Computed values

Formula  Space group  System  Theory  Remark  Work function [eV]
NbSnS4  C2/m  sheet, 1 layer  rev-vdW-DF2  -  5.87
BaAgSi  -  (11$\bar{2}$0) slab, thickness t ≈ 11 Å (ordered-cell indices), Cu substitution at the outermost Ag sites  HSE06  -  3.04
TiVSi$_4$ (0 0 1) surface  C2/m, no. 12  d$_{slab}$ = 21.2 Å  r2SCAN+rVV10  -  4.38
Ca$_2$Pd$_2$Au$_3$ (0 0 1) surface  C2/m, no. 12  d$_{slab}$ = 12.8 Å  vdW-DF3-opt1  -  4.67
Ru$_3$Co$_2$Ni (11$\bar{2}$0) surface  P3m1, no. 156  d$_{slab}$ = 7.9 Å  LDA  -  4.41
PtPd  P-6m2  (11-20) surface, 12.2 Å film  HLE17  -  5.67
MnIr$_2$Al$_4$ (0001) surface  R$\bar{3}$m, no. 166  d$_{slab}$ = 6.7 Å  r2SCAN  doubtful  4.16
Sr$_2$Ag  -  (101) slab, slab thickness of about 10 Å  PBEsol  -  2.63
Au$_6$Ag$_5$Sn  -  (010) slab, film thickness ca. 9 Å, Miller–Bravais indices {11-20} in the hexagonal parent, Cu substitution at the outermost Ag positions  PBEsol  -  4.77
Mg$_2$La$_3$Pt$_2$AuIn (0 1 0) surface  Amm2, no. 38  d$_{slab}$ = 6.6 Å  PBEsol  -  2.87
UCuC2  P4/nmm  (100) surface, 3.5 Å film  r2SCAN  doubtful  3.02
ordered Zr$_{0.5}$Ti$_{0.5}$SeTe  Pm, no. 6  atomically thin sheet, 2-layer slab  HSE06+D3(BJ)  -  5.03
SrCaAuAl (0 1 0) surface  Amm2, no. 38  d$_{slab}$ = 8.7 Å  WC  -  2.90
Cu2Sn3  -  (0001) film, about 8 Å thick, with Ag for the outermost Cu  HSE06  -  3.89
Y$_3$PdAg$_2$ (11$\bar{2}$0) surface  P$\bar{3}$m1, no. 164  d$_{slab}$ = 7.5 Å  r2SCAN+SOC  -  3.27
Nb$_2$Ru  -  (001) slab, slab thickness of about 10 Å  PBEsol  -  4.13